| Crystal | Case | Functional | Remark | net Ru atom uptake per ALD cycle at 100 °C [atoms/nm²] | net Ru atom uptake per ALD cycle at 200 °C [atoms/nm²] | net Ru atom uptake per ALD cycle at 300 °C [atoms/nm²] | net Ru atom uptake per ALD cycle at 400 °C [atoms/nm²] |
|---|---|---|---|---|---|---|---|
| thermal ALD of Ru on Ru(0001) from Ru(CH2CHCH2)2(cod), then chd | doses: 10 Pa for 2 s then 100 Pa for 10 s, with 5 s purges, chd: 1,3-cyclohexadiene, cod: 1,5-cyclooctadiene | a mean-field microkinetic model on optB88-vdW//rev-vdW-DF2 (worse than guessing on published processes) | this model missed its lab check; the model has no sink for the precursor's carbon, so any that stays limits growth; no growth of Ru, with solid C favoured; that may be false, as this functional puts deposition too far uphill | 0.00 | 0.00 | 0.00 | 0.00 |